First-principles data

Mo4PdSi5 (space group P4/mmm) was studied in r2SCAN+SOC, where its calculated VBM–CBM gap equals 0.00 eV.
zircon-type YVO$_4$ was studied in LDA, where its formation energy equals -3.38 eV per atom.
Within vdW-DF2, tetragonal ordered Sr$_{0.25}$Ca$_{0.75}$S (space group P4/mmm) (+1.5% [110] uniaxial strain, lateral dimensions fixed) is found to have an E$_{strained}$ − E$_{unstrained}$ of 1.926 meV per atom and a σ$_{uniaxial}$ (tensile > 0) of 1.514 GPa.
Within GGA-PBEsol, Cd2Zn2SeTe3 (space group Cm) (on the lattice of Mg2Zn2SeTe3) is found to have a minimum optical phonon frequency ω$_{min}$ at the Γ point (imaginary modes negative) of 29.43 cm⁻¹.
Within GGA-PBEsol, hexagonal LaAlSi (space group P$\bar{6}$m2) (in the LaAlGe lattice) (remark: doubtful) is found to have a Fermi-surface average of v$_F$ of 3.365 10⁵ m/s.
B3 BeS (biaxial ε$_∥$ = +1.5%, (001) plane) was studied in MS-PBEl, where its V/N equals 14.9 Å³ per atom.
triclinic LiTaO$_3$ (space group P$\bar{1}$) was studied in r²SCAN, where its formation energy equals -2.88 eV per atom. When LiTaO3 (hexagonal, R3c) is measured, the formation enthalpy is -1419.2 kJ/mol (298 K).
tetragonal MgYCu$_2$ (space group P4/mmm) was studied in r²SCAN, where its V/N equals 18.1 Å³ per atom.
tetragonal NbRh$_3$Al$_2$ (space group P4/mmm) was studied in HSE, where its D(E) averaged from about 0.2 eV below to about 0.2 eV above E$_F$ equals 0.256 states/eV per atom, its isotropic shear modulus μ (Hill approximation) equals 120.7 GPa, its Hill-averaged Young's modulus equals 308.5 GPa, its c$_{11}$ equals 395.5 GPa, its c$_{12}$ equals 151.2 GPa and its c$_{13}$ equals 149.7 GPa.
rhombohedral Cd$_5$S$_2$SeTe$_2$ (space group R3m) was studied in PET-OMat-S (machine-learned potential), where its V/N equals 30.8 Å³ per atom.
Within LDA, trigonal GaAl$_2$P$_2$As (space group P3m1) (at 1.5 GPa) is found to have a calculated VBM–CBM gap of 1.33 eV.
cubic SrMg$_3$Si$_2$ (space group Pn$\bar{3}$m) was studied in Hartree-Fock (remark: doubtful: it includes the strain energy of another functional's geometry), where its energy of mixing ΔE$_{mix}$ (reference states: Mg$_2$Si and Sr$_2$Si, both in space group Fm$\bar{3}$m) equals 241.5 meV per atom.
Within optB86b-vdW, MoPt2 (space group I4/mmm) is found to have a Fermi-surface average of v$_F$ of 2.259 10⁵ m/s.
Within GGA-PBEsol, CaBi2ZrO6 (space group R3) (at 4.5 GPa) (remark: without LO-TO splitting) is found to have a highest Γ-point phonon frequency of 653 cm⁻¹.
TaIr (space group Cmmm) was studied in PBEsol+SOC, where its D(E) averaged from about 0.2 eV below to about 0.2 eV above E$_F$ equals 0.768 states/eV per atom.
trigonal K$_2$AgRhH$_6$ (space group P$\bar{3}$m1) was studied in HSE, where its calculated VBM–CBM gap equals 3.24 eV.